Simulation summary

CaF₅Mo (space group C2/c) was studied in r2SCAN+U, where its mean on site force constant (Ca) equals 139 N/m, its mean on site force constant (Mo) equals 450 N/m and its mean on site force constant (F) equals 117 N/m.
Within r2SCAN, CuCrHfS4 (space group Imma) is found to have a mean on site force constant (Cu) of 72 N/m, a mean on site force constant (Cr) of 164 N/m, a mean on site force constant (Hf) of 172 N/m and a mean on site force constant (S) of 152 N/m.
Within r2SCAN, CaS₃Sn (space group R3̄) is found to have a mean on site force constant (Ca) of 82 N/m, a mean on site force constant (Sn) of 165 N/m and a mean on site force constant (S) of 111 N/m.
Within r2SCAN+rVV10, HfSrTe₃ (space group C2/m) is found to have a mean on site force constant (Sr) of 72 N/m, a mean on site force constant (Hf) of 116 N/m and a mean on site force constant (Te) of 89 N/m.
Within r2SCAN, AsCdPSi (space group I2₁2₁2₁) is found to have a mean on site force constant (Cd) of 92 N/m, a mean on site force constant (Si) of 218 N/m, a mean on site force constant (As) of 179 N/m and a mean on site force constant (P) of 180 N/m.
Within r2SCAN+rVV10, Fe(C4H4N8)(SCN)2·2H2O (space group P-1) is found to have a mean on site force constant (Fe) of 451 N/m, a mean on site force constant (C) of 830 N/m, a mean on site force constant (O) of 573 N/m, a mean on site force constant (N) of 662 N/m, a mean on site force constant (H) of 240 N/m and a mean on site force constant (S) of 217 N/m.
Within r2SCAN, AgBi₂O₄ (space group P4/ncc) is found to have a mean on site force constant (Ag) of 225 N/m, a mean on site force constant (Bi) of 213 N/m and a mean on site force constant (O) of 143 N/m.
wurtzite MgO (space group P6₃mc) was studied in r2SCAN, where its mean on site force constant (Mg) equals 220 N/m and its mean on site force constant (O) equals 214 N/m.
Ba₃O₆W (space group P1̄) was studied in r2SCAN, where its mean on site force constant (Ba) equals 103 N/m, its mean on site force constant (W) equals 555 N/m and its mean on site force constant (O) equals 166 N/m.
Within r2SCAN, Ga₃In₂P₃S₃ (space group Pmm2) is found to have a mean on site force constant (In) of 159 N/m, a mean on site force constant (Ga) of 170 N/m, a mean on site force constant (P) of 197 N/m and a mean on site force constant (S) of 132 N/m.
Within r2SCAN+rVV10, InSbS (space group Cm) is found to have a mean on site force constant (In) of 124 N/m, a mean on site force constant (Sb) of 134 N/m and a mean on site force constant (S) of 101 N/m.
Within r2SCAN+U+rVV10, molysite (Cl₃Fe) (space group R3̄) is found to have a mean on site force constant (Fe) of 146 N/m and a mean on site force constant (Cl) of 87 N/m.
Within r2SCAN, coesite (O₂Si) is found to have a mean on site force constant (Si) of 778 N/m and a mean on site force constant (O) of 417 N/m.
Within r2SCAN, Hg-1223 (Ba₂Ca₂Cu₃HgO₈) is found to have a mean on site force constant (Ba) of 107 N/m, a mean on site force constant (Ca) of 115 N/m, a mean on site force constant (Cu) of 231 N/m, a mean on site force constant (Hg) of 243 N/m and a mean on site force constant (O) of 140 N/m.
NaCuZr2F11 (space group P-1) was studied in r2SCAN, where its mean on site force constant (Na) equals 60 N/m, its mean on site force constant (Cu) equals 227 N/m, its mean on site force constant (Zr) equals 470 N/m and its mean on site force constant (F) equals 128 N/m.
CuFe₅O₈ (space group F4̄3m) was studied in r2SCAN+U, where its mean on site force constant (Cu) equals 90 N/m, its mean on site force constant (Fe) equals 237 N/m and its mean on site force constant (O) equals 187 N/m.
Bi₂Se₃ (space group P2₁/m) was studied in r2SCAN+rVV10, where its mean on site force constant (Bi) equals 89 N/m and its mean on site force constant (Se) equals 73 N/m.
PrMgPt (space group P-62m) was studied in r2SCAN, where its mean on site force constant (Pr) equals 84 N/m, its mean on site force constant (Mg) equals 72 N/m and its mean on site force constant (Pt) equals 68 N/m.
Li₈Nb₇O₂₄Ta (space group R3) was studied in r2SCAN, where its mean on site force constant (Li) equals 48 N/m, its mean on site force constant (Ta) equals 519 N/m, its mean on site force constant (Nb) equals 509 N/m and its mean on site force constant (O) equals 218 N/m.
AlTi2VO6 (space group P1) was studied in r2SCAN+U, where its mean on site force constant (Al) equals 284 N/m, its mean on site force constant (Ti) equals 287 N/m, its mean on site force constant (V) equals 240 N/m and its mean on site force constant (O) equals 212 N/m.
Within r2SCAN, H₅MnRb₂ (space group P4/mmm) is found to have a mean on site force constant (Rb) of 31 N/m, a mean on site force constant (Mn) of 235 N/m and a mean on site force constant (H) of 51 N/m.
Cl₃IrTe₆ (space group R3̄c) was studied in r2SCAN+rVV10, where its mean on site force constant (Ir) equals 266 N/m, its mean on site force constant (Te) equals 130 N/m and its mean on site force constant (Cl) equals 36 N/m.
Within r2SCAN, IrSbTe (space group P2₁3) is found to have a mean on site force constant (Ir) of 244 N/m, a mean on site force constant (Sb) of 205 N/m and a mean on site force constant (Te) of 198 N/m.
Mg2RhIrO6 (space group R3) was studied in r2SCAN, where its mean on site force constant (Mg) equals 168 N/m, its mean on site force constant (Rh) equals 432 N/m, its mean on site force constant (Ir) equals 603 N/m and its mean on site force constant (O) equals 219 N/m.